In2O3 (amorphous), reaction In-O + NH3 → In-NH2 + H-O of one molecule with one In-O bond, at one 2.16 Å bond picked as typical, with the attacked In bonded to 6 O, and the leaving O to 4 In at angles of 100°, 110° and 127° to the bond, in the product / r2SCAN+rVV10 (remark: a learned potential made the glass; other bonds change too) / Bader charge of the attacked In: 1.88 e / Bader charge of the leaving O: -1.31 e / Bader charge of the molecule's N: -1.36 e / Bader charge of the transferred H: 0.63 e